formula; space group; system; functional; remark; result; measured
SrCaSi; F-43m, cubic; neutral Ca on the Sr site, 24-atom cell, μ_i = μ_i(pure element); SOGGA; -; formation enthalpy -0.1 eV; -
CsNaPH; P3m1; (11-20) surface, 5.1 Å film; HSE06; -; E_vac − E_CBM 1.3 eV; -
K3AuSe2; R-3c, rhombohedral; neutral Se on the Au site, 24-atom host supercell; rMS-RPBEl; -; "calculated largest gap near E_F 2.648 eV; calculated energy of the lowest unoccupied state relative to the highest occupied state 0.000 eV"; -
VS; Pnma; (010) surface, 6.3 Å film; MACE-MPA-0 (machine-learned potential); -; γ_surf 1.1 J/m²; -
Al2SiTe; I-42d, tetragonal; (110)-oriented surface, 6.3 Å thick layer; LDA; doubtful; vacuum work function 5.2 eV; -
MnBi2GeS6; R3, rhombohedral; neutral Mn on the Bi site (site 2 of 2), 30-atom cell, μ_i = μ_i(pure element); rMS-RPBEl; "not the ground state; doubtful: it includes the strain energy of another functional's geometry"; formation enthalpy -0.6 eV; -
Ca2Pb4Te2Se3S; Pmmm; -; HSE06; -; mean bond length at the S site for 6-fold coordination 3.006 Å; -
Mg3PtAl3Ge2; P-62m, hexagonal; Pb substituting for Ge, substitution level 1/6; HSE06; -; substitution energy 1.0 eV; -
LaGaOSe2; Pca21, orthorhombic; Zn substituting for Ga, substitution level 1/8; HSE06; -; "calculated largest gap near E_F 2.553 eV; calculated energy of the lowest unoccupied state relative to the highest occupied state 0.000 eV"; -
bct Sn; I4/mmm, tetragonal; (001)-oriented surface, 6.7 Å thick layer; MGGAC; doubtful; density of states within about 0.2 eV of the Fermi energy 0.381 states/eV per atom; -
TaAu2Cu; P4/mmm, tetragonal; neutral Ta on the Cu site, 32-atom cell, μ_i = μ_i(pure element); MACE-MPA-0 (machine-learned potential); -; formation enthalpy 1.1 eV; -
Ga2BN2P; Imm2, orthorhombic; (100)-oriented surface, 6.4 Å thick layer; PBEsol+D3(BJ); -; valence band maximum below the vacuum level 5.3 eV; -
BeCd3S4; I-42m, tetragonal; -; PET-OMAD-S (machine-learned potential); -; enthalpy of formation -0.7 eV/atom; -
RbCdIrCl6; P312, trigonal; (11-20)-oriented surface, 6.5 Å thick layer; r²SCAN; -; E_vac − E_CBM 5.3 eV; -
Cd6S5Se; Pmmm, orthorhombic; As substituting for S (site 3 of 3), substitution level 1/20; HSE06; -; "calculated largest gap near E_F 0.455 eV; calculated energy of the lowest unoccupied state relative to the highest occupied state 0.000 eV"; -
ZrTa2C3; I4/mmm, tetragonal; -; r²SCAN; -; density of states within about 0.4 eV of the Fermi energy 0.287 states/eV per atom; -
GeSiS3; P21/c, monoclinic; two-dimensional crystal, thickness 1 layer; r2SCAN+rVV10; -; "mean nearest-neighbour (NN) spacing 2.179 Å; thickness excluding van der Waals radii 6.835 Å; unit cell dimension a 6.564 Å; length of lattice vector b 10.58 Å"; -
SnGeO3; P21/c, monoclinic; two-dimensional crystal, 2-layer slab; vdW-DF3-opt2; -; E_vac − E_CBM 4.0 eV; -
InB2P2As; P3m1, trigonal; Se substituting for As, substitution level 1/4; LDA; -; density of states within about 0.4 eV of the Fermi energy 0.208 states/eV per atom; -
Mn5Fe2Ni3; P4/mmm, tetragonal; (110)-oriented surface, 4.0 Å thick layer; MEAM (force field); -; γ_surf 1.4 J/m²; -
Sc4Pd2Al; R-3m, rhombohedral; neutral native Al interstitial, 28-atom cell, μ_i = μ_i(pure element); WC; doubtful: it includes the strain energy of another functional's geometry; formation enthalpy -1.4 eV; -
Co2CuPtNi3; P-1, triclinic; -; PBEsol; -; total magnetic moment per atom 0.8 μ_B/atom; -
TlGaS2; I222; -; r²SCAN; -; "theoretical density 5.815 g/cm³; mean nearest-neighbour (NN) spacing 2.561 Å; unit cell dimension a 6.522 Å; length of lattice vector b 7.594 Å; unit-cell edge length c 7.800 Å; mean bond length at the Tl site for 4-fold coordination 2.918 Å"; TlGaS2 (C2/c): density 5.72 g/cm³ (single crystal, 293 K)
Ir3PtAl4; P4/mmm; neutral Al vacancy (13-fold site), 32-atom cell, from the pure elements; PBEsol; -; formation enthalpy 2.5 eV; -